ZrO2 (space group P42/nmc), +2% uniaxial strain along [001] | PET-MAD-S 1.6+D3(BJ) (machine-learned potential) | energy difference ΔE with respect to the unstrained lattice: 3.864 meV atom⁻¹ | uniaxial tensile stress (negative in compression): 5.370 GPa
ZnCd3O4 (space group P-43m, #215), +0.5% (110) biaxial strain | WC | energy difference ΔE with respect to the unstrained lattice: 0.295 meV atom⁻¹ | average of the two in-plane principal stresses (tension taken as positive): 0.636 GPa